{"formula": "a-InGaZnO4 model prepared by cooling at 270 K/ps", "case": "In atom (bonded to 5 O at 2.03 to 2.24 Å), pristine, quenched model 8", "xc": "LAK on r2SCAN geometries", "remark": "such values missed their lab check, which had only other elements; a learned potential made the glass", "quadrupole coupling C_Q of ¹¹⁵In [MHz]": -302}
{"formula": "a-In2O3", "case": "In atom (bonded to 4 O; 2.81 Å from the defect) at interstitial H (charge +1; as a hydroxyl; nearest metals In at 2.6 Å, In at 2.6 Å, In at 2.8 Å, In at 2.8 Å and In at 3.5 Å)", "xc": "r2SCAN", "remark": "such values missed their lab check, which had only other elements; a learned potential made the glass", "quadrupole coupling C_Q of ¹¹⁵In [MHz]": 187, "field-gradient asymmetry η": 0.67}
{"formula": "amorphous mixed oxide of indium, gallium and zinc in the atomic proportions 2:1:2", "case": "In atom (with a share of the trapped electrons; neighbours O at 2.08, 2.35, 2.35 and 2.48 Å; nearest metal In at 2.87 Å; 2.06 Å from the defect) at an O vacancy holding one H (charge -1; as H on metal; the missing O was bonded to 3 In; nearest metals In at 2.1 Å, In at 2.1 Å, In at 2.2 Å, Ga at 3.3 Å and In at 3.3 Å)", "xc": "HSE06 on r2SCAN geometries", "remark": "such values missed their lab check, which had only other elements; a learned potential made the glass; metals trap two of the electrons, and in HSE06 such forms are almost never as stable as charge +1", "quadrupole coupling C_Q of ¹¹⁵In [MHz]": -416, "field-gradient asymmetry η": 0.30}
{"formula": "amorphous mixed oxide of indium, gallium and zinc in the atomic proportions 4:2:3", "case": "In atom (bonded to 5 O; 3.87 Å from the defect) at an O vacancy (charge 0; the missing O was bonded to 4 In; nearest metals In at 2.2 Å, In at 2.2 Å, In at 2.4 Å, In at 2.4 Å and In at 3.1 Å)", "xc": "LAK on r2SCAN geometries", "remark": "such values missed their lab check, which had only other elements; a learned potential made the glass", "quadrupole coupling C_Q of ¹¹⁵In [MHz]": 254}
{"formula": "amorphous In-Zn oxide (In:Zn = 1:2)", "case": "In atom (bonded to 5 O and 1 H; to 6 O without the defect; 2.17 Å from the defect) at an O vacancy holding two H (charge 0; as two H on metals; the missing O was bonded to 2 In and 2 Zn; nearest metals Zn at 1.9 Å, In at 2.1 Å, In at 2.2 Å, Zn at 3.0 Å and Zn at 3.3 Å)", "xc": "LAK on r2SCAN geometries", "remark": "such values missed their lab check, which had only other elements; a learned potential made the glass", "quadrupole coupling C_Q of ¹¹⁵In [MHz]": 119}
{"formula": "amorphous InZnO_x (In/Zn = 2/1)", "case": "In atom (bonded to 6 O; 3.70 Å from the defect) at an O vacancy (charge 0; the missing O was bonded to 2 In and 2 Zn; nearest metals In at 1.7 Å, Zn at 2.2 Å, In at 2.4 Å, Zn at 2.6 Å and Zn at 3.3 Å)", "xc": "LAK on r2SCAN geometries", "remark": "such values missed their lab check, which had only other elements; a learned potential made the glass", "quadrupole coupling C_Q of ¹¹⁵In [MHz]": -202}
{"formula": "amorphous In-Ga-Zn oxide (In:Ga:Zn = 4:1:1)", "case": "In atom (bonded to 6 O; 3.58 Å from the defect) at an O vacancy holding two H (charge 0; as two H on metals; the missing O was bonded to 3 In and 1 Zn; nearest metals In at 2.1 Å, In at 2.1 Å, In at 2.1 Å, In at 3.3 Å and In at 3.8 Å)", "xc": "r2SCAN", "remark": "such values missed their lab check, which had only other elements; a learned potential made the glass; includes a lasting rearrangement of the glass", "quadrupole coupling C_Q of ¹¹⁵In [MHz]": 127, "field-gradient asymmetry η": 0.70}
{"formula": "amorphous InGaO_x (In/Ga = 3/1)", "case": "In atom (bonded to 6 O; 2.78 Å from the defect) at interstitial H (charge -1; as a hydroxyl; nearest metals In at 2.6 Å, In at 2.7 Å, In at 2.8 Å, In at 2.9 Å and In at 3.1 Å)", "xc": "LAK on r2SCAN geometries", "remark": "such values missed their lab check, which had only other elements; a learned potential made the glass; it may ionize in a larger cell; metals trap two of the electrons, and in HSE06 such forms are almost never as stable as charge +1; the sign means little, as η is near 1", "quadrupole coupling C_Q of ¹¹⁵In [MHz]": 128}
{"formula": "amorphous InZnO_x (In/Zn = 1/1)", "case": "In atom (bonded to 5 O; 3.59 Å from the defect) at interstitial H (charge +1; as a hydroxyl; nearest metals In at 2.5 Å, In at 2.6 Å, In at 2.9 Å, In at 3.2 Å and Zn at 3.2 Å)", "xc": "LAK on r2SCAN geometries", "remark": "such values missed their lab check, which had only other elements; a learned potential made the glass; includes a lasting rearrangement of the glass", "quadrupole coupling C_Q of ¹¹⁵In [MHz]": -206}
{"formula": "amorphous In-Ga-Zn oxide (In:Ga:Zn = 1:1:4)", "case": "In atom (bonded to 5 O; to 6 O without the defect; 2.44 Å from the defect) at an O vacancy (charge +2; the missing O was bonded to 1 In and 3 Zn; nearest metals Zn at 2.0 Å, Zn at 2.3 Å, In at 2.4 Å, Zn at 2.6 Å and Zn at 3.3 Å)", "xc": "HSE06 on r2SCAN geometries", "remark": "such values missed their lab check, which had only other elements; a learned potential made the glass", "quadrupole coupling C_Q of ¹¹⁵In [MHz]": -407}
{"formula": "amorphous In-Ga-Zn oxide (In:Ga:Zn = 1:1:2)", "case": "In atom (bonded to 6 O; 3.97 Å from the defect) at an O vacancy (charge +2; the missing O was bonded to 2 Ga and 1 Zn; nearest metals Ga at 2.1 Å, Zn at 2.4 Å, Zn at 3.1 Å, Ga at 3.2 Å and Zn at 3.5 Å)", "xc": "HSE06 on r2SCAN geometries", "remark": "such values missed their lab check, which had only other elements; a learned potential made the glass", "quadrupole coupling C_Q of ¹¹⁵In [MHz]": -329}
{"formula": "amorphous mixed oxide of indium, gallium and zinc in the atomic proportions 2:1:1", "case": "In atom (bonded to 6 O; 3.38 Å from the defect) at interstitial H (charge -1; as H on metal; nearest metals Zn at 1.6 Å, In at 1.8 Å, In at 3.2 Å, In at 3.4 Å and Ga at 3.5 Å)", "xc": "r2SCAN", "remark": "such values missed their lab check, which had only other elements; a learned potential made the glass; usually not the lowest form at this charge; includes a lasting rearrangement of the glass; the sign means little, as η is near 1", "quadrupole coupling C_Q of ¹¹⁵In [MHz]": 211, "field-gradient asymmetry η": 0.90}
{"formula": "amorphous mixed oxide of indium, gallium and zinc in the atomic proportions 5:1:3", "case": "In atom (neighbours O at 2.11, 2.13, 2.15, 2.29, 2.31 and 2.36 Å; nearest metal Ga at 3.02 Å; 2.77 Å from the defect) at interstitial H (charge +1; as a hydroxyl; nearest metals Zn at 2.4 Å, In at 2.7 Å, Ga at 2.8 Å, In at 2.8 Å and Zn at 3.0 Å)", "xc": "r2SCAN", "remark": "such values missed their lab check, which had only other elements; a learned potential made the glass", "quadrupole coupling C_Q of ¹¹⁵In [MHz]": 132, "field-gradient asymmetry η": 0.54}
{"formula": "amorphous In-Ga-Zn oxide (In:Ga:Zn = 1:2:1)", "case": "In atom (bonded to 6 O; 3.00 Å from the defect) at interstitial H (charge +1; as a hydroxyl; nearest metals Ga at 2.4 Å, In at 2.6 Å, In at 2.7 Å, In at 2.9 Å and In at 3.0 Å)", "xc": "r2SCAN", "remark": "such values missed their lab check, which had only other elements; a learned potential made the glass", "quadrupole coupling C_Q of ¹¹⁵In [MHz]": -279, "field-gradient asymmetry η": 0.57}
{"formula": "amorphous mixed oxide of indium, gallium and zinc in the atomic proportions 3:1:2", "case": "In atom (bonded to 5 O at 2.02 to 2.30 Å), pristine, quenched model 1", "xc": "r2SCAN with semicore states", "remark": "such values missed their lab check, which had only other elements; a learned potential made the glass", "quadrupole coupling C_Q of ¹¹⁵In [MHz]": -271}
{"formula": "amorphous InGaO_x (In/Ga = 1/2)", "case": "In atom (bonded to 6 O; 2.50 Å from the defect) at interstitial H (charge +1; as a hydroxyl; nearest metals Ga at 2.4 Å, In at 2.5 Å, Ga at 2.6 Å, In at 2.7 Å and Ga at 2.8 Å)", "xc": "HSE06 on r2SCAN geometries", "remark": "such values missed their lab check, which had only other elements; a learned potential made the glass", "quadrupole coupling C_Q of ¹¹⁵In [MHz]": 137}
{"formula": "amorphous InGaO_x (In/Ga = 1/1)", "case": "In atom (with a share of the trapped electrons; neighbours O at 2.10, 2.16, 2.21 and 2.26 Å; nearest metal Ga at 2.53 Å; 4.94 Å from the defect) at interstitial H (charge -1; as a hydroxyl; nearest metals Ga at 2.6 Å, In at 2.6 Å, In at 2.6 Å, In at 2.7 Å and In at 3.2 Å)", "xc": "r2SCAN", "remark": "such values missed their lab check, which had only other elements; a learned potential made the glass; it may ionize in a larger cell; metals trap two of the electrons, and in HSE06 such forms are almost never as stable as charge +1", "quadrupole coupling C_Q of ¹¹⁵In [MHz]": -375, "field-gradient asymmetry η": 0.57}
{"formula": "amorphous mixed oxide of indium, gallium and zinc in the atomic proportions 10:1:1", "case": "In atom (bonded to 5 O; 3.56 Å from the defect) at an O vacancy holding one H (charge +1; as H on metal; the missing O was bonded to 2 In and 1 Ga; nearest metals Ga at 2.0 Å, In at 2.4 Å, In at 2.7 Å, In at 3.1 Å and In at 3.3 Å)", "xc": "HSE06 on r2SCAN geometries", "remark": "such values missed their lab check, which had only other elements; a learned potential made the glass; the sign means little, as η is near 1", "quadrupole coupling C_Q of ¹¹⁵In [MHz]": -154}
{"formula": "amorphous InGaO_x (In/Ga = 2/1)", "case": "In atom (bonded to 6 O at 2.11 to 2.49 Å), pristine, quenched model 1", "xc": "r2SCAN with semicore states", "remark": "such values missed their lab check, which had only other elements; a learned potential made the glass; the sign means little, as η is near 1", "quadrupole coupling C_Q of ¹¹⁵In [MHz]": -199}
{"formula": "amorphous mixed oxide of indium, gallium and zinc in the atomic proportions 1:4:1", "case": "In atom (with a share of the trapped electrons; neighbours O at 2.11, 2.14, 2.15, 2.31 and 2.51 Å; nearest metal In at 2.92 Å; 2.91 Å from the defect) at interstitial H (charge -1; as a hydroxyl; nearest metals Ga at 2.4 Å, Zn at 2.6 Å, In at 2.8 Å, In at 2.9 Å and Ga at 3.2 Å)", "xc": "LAK on r2SCAN geometries", "remark": "such values missed their lab check, which had only other elements; a learned potential made the glass; metals trap two of the electrons, and in HSE06 such forms are almost never as stable as charge +1", "quadrupole coupling C_Q of ¹¹⁵In [MHz]": 317, "field-gradient asymmetry η": 0.29}
{"formula": "amorphous mixed oxide of indium, gallium and zinc in the atomic proportions 2:2:1", "case": "In atom (bonded to 5 O at 2.10 to 2.15 Å), pristine, quenched model 4", "xc": "r2SCAN", "remark": "such values missed their lab check, which had only other elements; a learned potential made the glass", "quadrupole coupling C_Q of ¹¹⁵In [MHz]": 235, "field-gradient asymmetry η": 0.61}